First-principles data

Within r²SCAN+rVV10, a free-standing (100) film of 8 cation layers cut from tetragonal (P42/nmc) ZrO2 (indexed on a 3.6 × 3.6 × 5.2 Å cell, with 1 × (O replaced by 2 F) on each face per 37 Å² cell) (remark: the same calculation in HSE06 missed its lab check; it may have no barrier to the lower form; only metastable; the k-mesh can miss a band edge) is found to have a mean bulk-based ionization potential (IP) of the top and bottom surfaces of 8.29 eV.